r2SCAN+rVV10//rev-vdW-DF2 predicts that Ni(CH₂CHCH₂)₂ on Al/Ni-terminated NiAl(110) with 10.7 preadsorbed H atoms/nm² (0.94 nm² cell) (remark: the same calculation in rev-vdW-DF2 missed its lab check on clean surfaces; the layer rearranges into a higher form than its reference, and a lower one may exist) has an energy of adsorption (negative = exothermic) of -0.78 eV and an adsorption energy penalty vs. the clean surface (positive = weaker binding) of 0.31 eV.